Simulation summary

- excess Ta atom in non-crystalline SiO₂, charge 0, mean over cells' lowest sites: r²SCAN+rVV10 on r²SCAN geometries (remark: not checked against measurements; a learned potential made the glass) solution energy (against bulk Ta) 3.52 eV, solution energy (against a free Ta atom) -4.79 eV
- Ta (space group Im3̄m, No. 229), one nitrogen atom captured by a single vacancy, N next to 6 Ta, including the vacancy's formation, N taken from N2 gas: PBEsol on rescaled r²SCAN geometries (remark: not checked against measurements) solution energy (without zero-point energy) 0.06 eV, solution energy (with zero-point energy from r2SCAN) 0.08 eV
- Ni₂Si (space group Pnma, No. 62), platinum at the silicon position (PtSi): optB86b-vdW on r²SCAN geometries (remark: not checked against measurements) solution energy (against bulk Pt and bulk Si) 1.75 eV
- HfC (space group Fm3̄m, No. 225), titanium at the hafnium position (TiHf), rich limits set by the pure elements or spontaneous vacancies, ignoring other compounds: r2SCAN (remark: not checked against measurements) solution energy (Hf-rich, Ti from bulk Ti) -0.25 eV, solution energy (C-rich, Ti from bulk Ti) -1.69 eV
- excess Al atom in non-crystalline La₂Hf₂O₇, charge +1, Fermi level at mid-gap, mean over cells' lowest sites: DD-PBE0 on r²SCAN geometries (remark: not checked against measurements; a learned potential made the glass; charge or spin leaves the guest in some cells) solution energy (against a free Al atom) -4.03 eV
- Hf (space group P6₃/mmc, No. 194), chromium in an interstitial position (Crᵢ): optB86b-vdW on r²SCAN geometries (remark: not checked against measurements) solution energy (against bulk Cr) 2.58 eV
- Nb₂N (space group P3̄1m, No. 162), zinc at the nitrogen position (ZnN), the lowest of the inequivalent sites: PBEsol on r²SCAN geometries (remark: not checked against measurements) solution energy (against bulk Zn and N2) 6.63 eV
- V2N (space group P-31m), Pt on N's site, the lowest of the inequivalent sites: optB86b-vdW on r²SCAN geometries (remark: not checked against measurements) solution energy (against bulk Pt and N2) 6.48 eV
- MoSi₂ (space group I4/mmm, No. 139), hafnium at the silicon position (HfSi), rich limits set by the pure elements or spontaneous vacancies, ignoring other compounds: PBEsol on r²SCAN geometries (remark: not checked against measurements; may not be converged with the cell's size) solution energy (Mo-rich, Hf from bulk Hf) 1.04 eV, solution energy (Si-rich, Hf from bulk Hf) 1.94 eV
- Ti2AlC (space group P63/mmc), Cr on Al's site: RPBE on r²SCAN geometries (remark: not checked against measurements) solution energy (against bulk Cr and bulk Al) 2.03 eV
- Y₂O₃ (amorphous), one H2 molecule, at one cell's lowest site, centred 1.78 Å from the nearest atom of the undisturbed glass, closest contact H to O 1.99 Å: PBE0-D3(BJ) on r²SCAN+rVV10 geometries (remark: not checked against measurements; a learned potential made the glass; bonds of the glass change; for the intact gas, which may also react with the glass; counted from a lower form of the glass) solution energy (from the free gas, negative if bound) -0.07 eV
- Zr₂Al₂O₇ (amorphous), one N2 molecule, at one cell's lowest site, centred 2.51 Å from the nearest atom of the undisturbed glass, closest contact N to Al 2.16 Å: PBE0-D3(BJ) on r²SCAN+rVV10 geometries (remark: not checked against measurements; a learned potential made the glass; for the intact gas, which may also react with the glass) solution energy (from the free gas, negative if bound) 0.97 eV
- excess Hf atom in non-crystalline Ru₇₂B₂₈, relaxed from the largest voids, mean over sites: PBEsol on r²SCAN geometries (remark: not checked against measurements; a learned potential made the glass) solution energy (against bulk Hf) -0.61 eV, solution energy at the easiest hop's saddle (against bulk Hf) 1.42 eV
- TiB2 (space group P6/mmm), Re on Ti's site, rich limits set by the pure elements or spontaneous vacancies, ignoring other compounds: r2SCAN (remark: not checked against measurements; may not be converged with the cell's size) solution energy (Ti-rich, Re from bulk Re) 3.31 eV, solution energy (B-rich, Re from bulk Re) -0.06 eV
- Y₂Si₂O₇ (amorphous), one H2O molecule, at one cell's lowest site, centred 2.49 Å from the nearest atom of the undisturbed glass, closest contact H to O 1.58 Å: r²SCAN+rVV10 (remark: not checked against measurements; a learned potential made the glass; for the intact gas, which may also react with the glass) solution energy (from the free gas, negative if bound) -1.74 eV, zero-point correction to the solution energy 0.13 eV
- HfN (space group Fm3̄m, No. 225), chromium at the hafnium position (CrHf): RPBE on r²SCAN geometries (remark: not checked against measurements) solution energy (against bulk Cr and bulk Hf) 2.73 eV
- Ti₃SiC₂ (space group P6₃/mmc, No. 194), osmium in an interstitial position (Osᵢ): RPBE on r²SCAN geometries (remark: not checked against measurements) solution energy (against bulk Os) 1.07 eV
- Ni3Si (space group Pm-3m), Re on Si's site: RPBE on r²SCAN geometries (remark: not checked against measurements) solution energy (against bulk Re and bulk Si) 2.20 eV
- TiAl₃ (space group I4/mmm, No. 139), beryllium at the aluminum position (BeAl), the lowest of the inequivalent sites: r2SCAN (remark: not checked against measurements) solution energy (against bulk Be and bulk Al) 1.00 eV
- Ta₂C (space group P3̄m1, No. 164), iron at the carbon position (FeC), rich limits set by the pure elements or spontaneous vacancies, ignoring other compounds: optB86b-vdW on r²SCAN geometries (remark: not checked against measurements) solution energy (Ta-rich, Fe from bulk Fe) 4.27 eV, solution energy (C-rich, Fe from bulk Fe) 6.26 eV
- TaB₂ (space group P6/mmm, No. 191), titanium at the tantalum position (TiTa): PBEsol on r²SCAN geometries (remark: not checked against measurements) solution energy (against bulk Ti and bulk Ta) -1.59 eV
- excess Ta atom in non-crystalline Si₂N₂O, charge +1, Fermi level at mid-gap, mean over cells' lowest sites: r2SCAN (remark: not checked against measurements; a learned potential made the glass; the guest binds to a flaw of the glass in some cells; the glass settled further in some cells) solution energy (against bulk Ta) 1.84 eV, solution energy (against a free Ta atom) -6.08 eV
- RuAl (space group Pm3̄m, No. 221), indium at the aluminum position (InAl), rich limits set by the pure elements or spontaneous vacancies, ignoring other compounds: RPBE on r²SCAN geometries (remark: not checked against measurements) solution energy (Ru-rich, In from bulk In) 0.85 eV, solution energy (Al-rich, In from bulk In) 2.12 eV
- an extra Ru atom in amorphous TiSi2O6, charge -1, Fermi level at mid-gap, mean over cells' lowest sites: DD-PBE0 on r²SCAN geometries (remark: not checked against measurements; a learned potential made the glass) solution energy (against a free Ru atom) 0.51 eV
- added silver atom in amorphous SiOₓ at x = 1.5, charge 0, mean over cells' lowest sites: DD-PBE0 on r²SCAN geometries (remark: not checked against measurements; the glass is a bond-switching model; charge or spin leaves the guest in some cells) solution energy (against a free Ag atom) -0.01 eV
- TaC (space group Fm3̄m, No. 225), helium in an interstitial position (Heᵢ), most stable site, He next to 4 C and 4 Ta, He taken from He gas: PBEsol on rescaled r²SCAN geometries (remark: not checked against measurements) solution energy (without zero-point energy) 5.90 eV, solution energy (with zero-point energy from r2SCAN) 6.04 eV
- Ni₂Al₃ (space group P3̄m1, No. 164), gold at the nickel position (AuNi): RPBE on r²SCAN geometries (remark: not checked against measurements) solution energy (against bulk Au and bulk Ni) 0.71 eV
- TaN (space group P6̄2m, No. 189), bound Br–vacancy pair, with the vacancy on the Ta site,, the lowest of the inequivalent Ta sites, Br next to 6 N and 1 Ta, including the vacancy's formation, Br taken from HBr with release of H2, removed Ta referred to the pure element: PBEsol on rescaled r²SCAN geometries (remark: not checked against measurements) solution energy (without zero-point energy) 7.18 eV, solution energy (with zero-point energy from r2SCAN) 7.19 eV
- an extra Ca atom in amorphous LaAlO3, charge +2, Fermi level at mid-gap, mean over cells' lowest sites: HSE06 on r²SCAN geometries (remark: not checked against measurements; a learned potential made the glass) solution energy (against a free Ca atom) -5.06 eV
- an extra Au atom in amorphous MoN, relaxed from the largest voids, mean over sites: PBEsol on r²SCAN geometries (remark: not checked against measurements; a learned potential made the glass) solution energy (against bulk Au) 1.47 eV
- Ti2CN (space group I41/amd), Bi on N's site, an ordered alloy: RPBE on r²SCAN geometries (remark: not checked against measurements) solution energy (against bulk Bi and N2) 10.70 eV
- Mo₂C (space group Pbcn, No. 60), bound F–vacancy pair, with the vacancy on the C site,, F next to 4 Mo and 2 C, including the vacancy's formation, F taken from HF with release of H2, removed C referred to the pure element: PBEsol on rescaled r²SCAN geometries (remark: not checked against measurements) solution energy (without zero-point energy) 3.93 eV, solution energy (with zero-point energy from r2SCAN) 3.91 eV